At the r2SCAN level, MgAg2Zn (Fm-3m) (remark: not checked against measurements) shows a squared Drude plasma energy of 79.8 eV².

According to RPBE, hexagonal VSi2 (remark: not checked against measurements) has a squared Drude plasma energy (along a) of 5.65 eV² and a squared Drude plasma energy (along c) of 10.9 eV².

According to RPBE, LuGe2 (Cmcm, No. 63) (remark: not checked against measurements) has a squared Drude plasma energy (along a) of 31.9 eV², a squared Drude plasma energy (along b) of 17.7 eV² and a squared Drude plasma energy (along c) of 45.2 eV².

At the PBEsol level, B2 AgMg (Pm-3m, No. 221) (remark: not checked against measurements) shows a squared Drude plasma energy of 72.5 eV².

According to r2SCAN, CrB-type VB (Cmcm, No. 63) (remark: not checked against measurements) has a squared Drude plasma energy (along a) of 12.3 eV², a squared Drude plasma energy (along b) of 19.9 eV² and a squared Drude plasma energy (along c) of 19.5 eV².

At the r2SCAN + spin-orbit coupling level, Ca2MgPd2 (Immm) (remark: not checked against measurements) shows a squared Drude plasma energy (along a) of 29.8 eV², a squared Drude plasma energy (along b) of 27.2 eV² and a squared Drude plasma energy (along c) of 21.1 eV².

At the r2SCAN level, cuprostibite (Cu2Sb) (remark: not checked against measurements) shows a squared Drude plasma energy (along a) of 47.7 eV² and a squared Drude plasma energy (along c) of 32.5 eV².

At the PBEsol level, L12 NbRu3 (Pm-3m) (remark: not checked against measurements) shows a squared Drude plasma energy of 64.9 eV².

According to PBEsol, Pt2Mo-type Ni2V (remark: not checked against measurements) has a squared Drude plasma energy (along a) of 47.3 eV², a squared Drude plasma energy (along b) of 29.3 eV² and a squared Drude plasma energy (along c) of 10.8 eV².

According to r2SCAN + spin-orbit coupling, Ta2N (P-3m1, No. 164) (remark: not checked against measurements) has a squared Drude plasma energy (along a) of 29.5 eV² and a squared Drude plasma energy (along c) of 51.2 eV².

At the RPBE level, CsCl-type InPd (remark: not checked against measurements) shows a squared Drude plasma energy of 54.0 eV².

At the r2SCAN level, θ-CuGa2 (P4/mmm) (remark: not checked against measurements) shows a squared Drude plasma energy (along a) of 72.3 eV² and a squared Drude plasma energy (along c) of 42.5 eV².